Crystal & Space group & Theory & Co$_4$GaAl$_3$–Co$_4$GaSn$_3$ mixing energy (Pmmm endmembers as reference) [meV/atom] & Voigt-Reuss-Hill Poisson ratio ν$_{VRH}$ & Polycrystalline longitudinal sound velocity [km s⁻¹] & S-wave velocity of the polycrystalline material [km s⁻¹] & Debye temperature from elastic constants [K] \\
\hline
Co$_4$GaAl$_2$Sn & Pmmm, orthorhombic & DFT-PBEsol & 27.39 & 0.300 & 6.056 & 3.239 & 467.2 \\